formula & space group & case & method & remark & result \\
\hline
CoNi3Si8 & Pmmm & neutral Co-on-Si antisite (next to 4 Ni), 24-atom cell, from the pure elements & GGA-PBE & - & defect formation enthalpy ΔHf 0.48 eV \\
Ta2Nb4AsP5 & Imm2 & - & PET-OMat-S (machine-learned potential) & - & E_form -0.90 eV/atom \\
B2 MgSc & - & (110) face, 15.1 Å film & LDA & doubtful: it includes the strain energy of another functional's geometry & E_surf 1.17 J/m2 \\
2H-tungsten disulfide & - & nanosheet, 2 layers & rev-vdW-DF2 & - & mean nearest-neighbour distance 2.417 angstrom; distance between the outermost atomic planes 9.376 angstrom; average layer-to-layer distance 6.221 angstrom \\
Pt3PdSi4 & Pm & As substituting for Si (site 1 of 4), 25% As & GGA-PBE & - & N(E) within ~0.4 eV of EF 0.332 states/eV per atom \\
tetragonal SrHfO3 & I4/mcm & (100) surface, 8.6 Å film & GGA-PBEsol & - & ionization potential (IP) 6.00 eV \\
BiBr₅ClCs₂In & I4mm & - & PET-OMat-S (machine-learned potential) & - & ω_max(Γ) of the simulation cell 185.7 1/cm \\
BiGeSbTe₄ & - & nanosheet & GGA-PBE & doubtful & electron affinity χ 4.11 eV \\
CuPtSn₂ & Pnnm & - & GGA-PBE & - & V/N 20.0 Å³ per atom \\
Ge₅Si & P2₁ & - & vdW-DF & - & E_form 0.20 eV/atom \\
CoNiSi & F4̄3m & point defect Bi_Si, 1 in 8 & MACE-MPA-0 (machine-learned potential) & - & substitution energy E_sub 1.58 eV \\
CaF2-type AuIn₂ & - & - & WC & - & N(E) within ~0.2 eV of EF 0.350 states/eV per atom; average Fermi velocity 11.60 10⁵ m/s \\
CNNbTa & R3m & (112̄0) face, 6.3 Å film & PET-OMAD-S (machine-learned potential) & - & E_surf 2.96 J/m2 \\
ordered BaSi₁.₅Ge₀.₅ & Imm2 & (010) face, 4.7 Å film & GGA-PBEsol & - & work function Φ 2.30 eV \\
TaNbC2 & R-3m & - & GGA-PBEsol & - & N(E) within ~0.2 eV of EF 0.337 states/eV per atom; average Fermi velocity 7.686 10⁵ m/s \\
TiCrS2 & P-3m1 & (10-10) surface, 11.7 Å film & GGA-PBE & - & total magnetic moment per atom 0.88 Bohr magnetons per atom \\
ordered NbZr₀.₅Ti₀.₅O₄ & I4/mmm & - & MACE-MPA-0 (machine-learned potential) & doubtful: the cell and its end members may not have kept one structure & excess enthalpy over a mechanical mixture of P4/mmm NbZrO₄ and P4/mmm NbTiO₄ 1.644 meV atom⁻¹ \\
Mo2SSe3 & P-3m1 & Sn substituting for Mo (next to 3 S and 3 Se), 1 in 12 & r²SCAN+D3(BJ) & doubtful: the moment doesn't fit the electron count, so bands are partly filled on this k-mesh & total magnetization of the cell 0.981 Bohr magnetons; maximum spin magnetic moment on a single atom 0.337 Bohr magnetons \\
AgAl & P6̄m2 & (112̄0) face, 10.2 Å film & WC & - & N(E) within ~0.2 eV of EF 0.283 states/eV per atom \\
LiGaSe2 & - & (11-20) film, about 8 Å thick (on the ordered crystal's own axes), with S for the outermost Se & GGA-PBE & - & mean nearest-neighbour distance 2.339 angstrom; distance between the outermost atomic planes 6.749 angstrom; distance from a substituted site to the nearest host atom in the film 2.168 angstrom \\
ordered Hg₀.₅Zn₀.₅Se₀.₅Te₀.₅ & P3m1 & point defect V_Se (q = 0), 36-atom cell & HSEsol & - & calculated maximum bandgap in the neighbourhood of the Fermi energy 1.017 eV; calculated highest occupied to lowest unoccupied eigenvalue gap 1.017 eV \\
Ge4Si & C2/m & (100) surface, 17.1 Å film, hydrogen-capped & LDA & doubtful: the cell's symmetry or starting geometry may have kept it from a lower structure & ionization potential (IP) 4.54 eV \\
Ge₂Si & P1̄ & point defect V_Si (q = 0) (next to 4 Ge), 24-atom cell, Ge-rich & GGA-PBE & - & defect formation enthalpy ΔHf 2.11 eV \\
SbScSnTe₄ & - & nanosheet & PET-OMat-S (machine-learned potential) & - & E_form -0.56 eV/atom \\